formula, space group, functional, atomic volume [Å³ per atom]
ilmenite-type ZnTiO3, R-3, PBEsol+U, 10.2
BaCa2Mg, P4mm, PET-OMat-S (machine-learned potential), 41.8